Calculated properties

compound & case & method & remark & share of the assigned vibration in the band [%] \\
\hline
hydroxylated α-cristobalite SiO$_{2}$(101) (single silanols, 4.9 OH/nm²) & band of the wag of SiH2 bonded to two O (mixed with the Si-O stretch of OH bonded to Si; one mode per cell) at the reacting site after the step O-SiH3* + H2O → O-SiH2(OH)* + H2 (earlier: SiH3(NiPr2) binds at O-H and loses NiPr2 as HNiPr2), slab model with a cell area of 1.6 nm² & r²SCAN+rVV10 & the product may have lower forms & 61 \\